First-principles data

compound; space group; case; method; computed band gap [eV]
PuCoC2; Amm2; (001) biaxial strain, ε∥ = +2.25%, ε⊥ = 0; vdW-DF2; 0.00
Sr2CuPd3P4; P-4m2; -; PBEsol; 0.00